Computed values

compound, symmetry, system, functional, remark, work function [eV]
Heusler MnNi2Sb, -, "(1 1 0) surface, 4.2 Å film", r²SCAN, -, 4.32
niobium nitride (NbN), -, "(10-10)-oriented film, about 10 Å thick, with Hf for the outermost Nb", r²SCAN, -, 4.01
Pb2CGe, R3m, "(11-20) surface, 6.1 Å film", r2SCAN+SOC, -, 3.45
molybdenum phosphide (MoP), P-6m2, "(11-20) surface, 8.1 Å film", RPBE, -, 4.22
Na5SrCaP3, I-4m2, "(1 0 0) surface, 7.4 Å film", GGA-PBE, doubtful: the cell's symmetry or starting geometry may have kept it from a lower structure, 2.79
Zr2Ta3, R-3m, "(0001) surface, 4.9 Å film", GGA-PBE, -, 3.14
CoNiGeSi, Pmn21, "(010) surface, 10.5 Å film", r²SCAN, -, 4.84
BeNi, -, "(110) film, about 11 Å thick, with Ga for the outermost Be", GGA-PBEsol, -, 4.18